tetragonal Ni2AgAl3(110) (space group P4/mmm) (film thickness 6.1 Å) was studied in HSE06 (remark: doubtful: it includes the strain energy of another functional's geometry), where its surface energy equals 1.42 J m-2. Within PBEsol, tetragonal Pt4NiCu4(001) (space group I4/mmm) (film thickness 5.5 Å) is found to have a surface energy of 2.16 J m-2. trigonal MnFe2Ni(11-20) (space group P3m1) (film thickness 4.9 Å) was studied in r2SCAN, where its surface energy equals 1.82 J m-2. Within HSE06, rhombohedral Au2In2SnBi(11-20) (space group R3m) (film thickness 4.6 Å) (remark: doubtful: it includes the strain energy of another functional's geometry) is found to have a surface energy of 0.52 J m-2. tetragonal Fe2CoPt(100) (space group I-4m2) (film thickness 5.4 Å) was studied in HISS (remark: doubtful: it includes the strain energy of another functional's geometry), where its surface energy equals 1.43 J m-2. The (100) surface of Sr2CuO2ClBr (space group I4mm) (9.8 Å film) was studied in HSE06 (remark: doubtful: it includes the strain energy of another functional's geometry), where its surface energy equals 0.87 J m-2. Within MACE-MPA-0 (machine-learned potential), hexagonal HfOsAs(10-10) (space group P-62m) (film thickness 5.6 Å) is found to have a surface energy of 1.87 J m-2. Within PET-OMat-S (machine-learned potential), orthorhombic CaPb4S5(001) (space group Immm) (film thickness 10.4 Å) is found to have a surface energy of 0.52 J m-2.